DFT results

When BaTaO2F3 in P4/nmm is calculated with r2SCAN+rVV10, the calculated density is 7.04 g/cm^3, the signed distance to the hull of all other phases (positive above) is 22 meV/atom and the cohesive energy (E_coh) is 6.38 eV atom⁻¹.
We ran DFT (r2SCAN) on rhombohedral La2AgGaO6 in R-3 and found that its calculated density is 7.15 g/cm^3, its signed distance to the hull of all other phases (positive above) is 117 meV/atom and its cohesive energy (E_coh) is 5.42 eV atom⁻¹.
When Cd2AuGaO4 in C2/m is calculated with DFT (r2SCAN), the calculated density is 8.75 g/cm^3 and the cohesive energy (E_coh) is 3.63 eV atom⁻¹.
We ran DFT (r2SCAN) on monoclinic NdO(OH) in P2_1/m and found that its calculated density is 5.84 g/cm^3 and its signed distance to the hull of all other phases (positive above) is -27 meV/atom. When NdO(OH) (P21/m) is measured, the density is 5.84 g/cm³ (monoclinic).
We ran DFT (r2SCAN) on tetragonal KMn4As3 in P4/mmm and found that its calculated density is 4.56 g/cm^3, its signed distance to the hull of all other phases (positive above) is -43 meV/atom and its cohesive energy (E_coh) is 3.36 eV atom⁻¹.
When tetragonal Au4OF2 in I-42d is calculated with r2SCAN+rVV10, the calculated density is 12.06 g/cm^3, the signed distance to the hull of all other phases (positive above) is 201 meV/atom, the cohesive energy (E_coh) is 3.13 eV atom⁻¹ and the total density of states (TDOS) at EF is 0.15 per eV per atom.
When hexagonal Hf3B4As in P-6m2 is calculated with DFT (r2SCAN), the calculated density is 11.29 g/cm^3, the signed distance to the hull of all other phases (positive above) is 116 meV/atom, the cohesive energy (E_coh) is 6.81 eV atom⁻¹ and the total density of states (TDOS) at EF is 0.28 per eV per atom.
We ran DFT (r2SCAN) on EuLuAgS3 in C2/m and found that its calculated density is 6.66 g/cm^3, its signed distance to the hull of all other phases (positive above) is 32 meV/atom, its cohesive energy (E_coh) is 4.87 eV atom⁻¹ and its total density of states (TDOS) at EF is 0.18 per eV per atom.
We ran DFT (r2SCAN) on cubic Laves phase HfFe2 and found that its calculated density is 11.09 g/cm^3, its signed distance to the hull of all other phases (positive above) is -110 meV/atom, its cohesive energy (E_coh) is 5.49 eV atom⁻¹ and its total density of states (TDOS) at EF is 0.47 per eV per atom.
When rhombohedral SrNi12B6 in R-3m is calculated with DFT (PBE), the calculated density is 7.19 g/cm^3, the signed distance to the hull of all other phases (positive above) is -68 meV/atom, the cohesive energy (E_coh) is 5.41 eV atom⁻¹ and the total density of states (TDOS) at EF is 0.50 per eV per atom.
We ran DFT (r2SCAN) on tetragonal MgRu2O6 in P4_2/mnm and found that its calculated density is 5.60 g/cm^3, its signed distance to the hull of all other phases (positive above) is -67 meV/atom and its cohesive energy (E_coh) is 5.01 eV atom⁻¹.
When hexagonal SmAgPb in P6_3mc is calculated with DFT (r2SCAN), the calculated density is 10.07 g/cm^3, the signed distance to the hull of all other phases (positive above) is -73 meV/atom and the total density of states (TDOS) at EF is 0.13 per eV per atom.
We ran DFT (r2SCAN) on orthorhombic Lu3BiO6 in Ibca and found that its calculated density is 9.38 g/cm^3, its signed distance to the hull of all other phases (positive above) is 49 meV/atom and its cohesive energy (E_coh) is 6.40 eV atom⁻¹.
We ran DFT (r2SCAN) on tetragonal Y2NiAl4Si2 in I4/mmm and found that its calculated density is 4.13 g/cm^3, its cohesive energy (E_coh) is 4.72 eV atom⁻¹ and its total density of states (TDOS) at EF is 0.33 per eV per atom.
We ran r2SCAN+rVV10 on gamma-indium monoselenide in R3m and found that its calculated density is 5.47 g/cm^3, its signed distance to the hull of all other phases (positive above) is -42 meV/atom and its cohesive energy (E_coh) is 3.33 eV atom⁻¹. When it is measured, the density is 5.53 g/cm³ (rhombohedral).
When hexagonal Au4In3Sn2 in P6_3/mmc is calculated with DFT (r2SCAN), the calculated density is 10.98 g/cm^3, the signed distance to the hull of all other phases (positive above) is -3 meV/atom, the cohesive energy (E_coh) is 3.27 eV atom⁻¹ and the total density of states (TDOS) at EF is 0.30 per eV per atom.
We ran r2SCAN+U on triclinic CrRuF8 in P-1 and found that its calculated density is 4.06 g/cm^3 and its signed distance to the hull of all other phases (positive above) is 124 meV/atom.
We ran DFT (PBE) on monoclinic Tb6Ni7Ga5 in Cm and found that its calculated density is 8.80 g/cm^3, its signed distance to the hull of all other phases (positive above) is 20 meV/atom and its total density of states (TDOS) at EF is 0.67 per eV per atom.
We ran DFT (r2SCAN) on monoclinic LiAgHgO2 in Cc and found that its calculated density is 7.39 g/cm^3 and its cohesive energy (E_coh) is 2.91 eV atom⁻¹.
We ran DFT (r2SCAN) on orthorhombic molybdenum borocarbide (Mo2BC) in Cmcm (spin-unpolarized) and found that its calculated density is 8.63 g/cm^3, its cohesive energy (E_coh) is 6.55 eV atom⁻¹ and its total density of states (TDOS) at EF is 0.363 per eV per atom. Experiment gives Mo2BC (Cmcm) a density of 8.74 g/cm³ (from unit cell).
We ran DFT (PBE) on UAs in Pm-3m and found that its calculated density is 12.00 g/cm^3, its signed distance to the hull of all other phases (positive above) is 144 meV/atom, its cohesive energy (E_coh) is 5.21 eV atom⁻¹ and its total density of states (TDOS) at EF is 1.22 per eV per atom. In experiments on UAs (Fm-3m), the cohesive energy is 1046 kJ/mol, or 5.421 eV per atom (heats of formation). In experiments on UAs (face-centred cubic, Fm-3m), the density is 10.77 g/cm³.
When PrAlSi in I41md is calculated with DFT (PBE), the calculated density is 4.91 g/cm^3, the signed distance to the hull of all other phases (positive above) is -80 meV/atom and the total density of states (TDOS) at EF is 0.07 per eV per atom.
We ran DFT (r2SCAN) on SrAu2O4 in I41/a and found that its calculated density is 9.21 g/cm^3, its signed distance to the hull of all other phases (positive above) is -220 meV/atom and its cohesive energy (E_coh) is 4.10 eV atom⁻¹.
We ran DFT (r2SCAN) on Li2SrCaN2 in P-4m2 and found that its calculated density is 2.83 g/cm^3, its signed distance to the hull of all other phases (positive above) is 4 meV/atom and its cohesive energy (E_coh) is 3.46 eV atom⁻¹.